Calculated properties

* rhombohedral AgAsSe₂ in No. 166: r2SCAN+rVV10 net spin moment 0.00 Bohr magnetons per atom
* Cs2OsO5 in Fmm2: r2SCAN net spin moment 0.00 Bohr magnetons per atom
* double perovskite RhZnLa₂O₆: r2SCAN (remark: the magnetic order is undecided) net spin moment 0.10 Bohr magnetons per atom
* SrNiPdBi2 in P21/m: r2SCAN+rVV10 net spin moment 0.00 Bohr magnetons per atom